Computed values

Hf2W5Zn in P4/mmm was studied in a learned potential, on a structure that the potential relaxed and DFT didn't, where its volume by a learned potential, on a structure that it relaxed and DFT didn't equals 16.97 Å³ per atom, its formation energy by a learned potential, on a structure that it relaxed and DFT didn't equals -0.047 eV per atom and its energy above rivals by a learned potential, on a structure that it relaxed and DFT didn't equals 77 meV per atom.
The (21-30) surface of Fe3Ni17Ge4 in P-62m was studied in DFT (r2SCAN), where its surface energy equals 1.89 J/m2.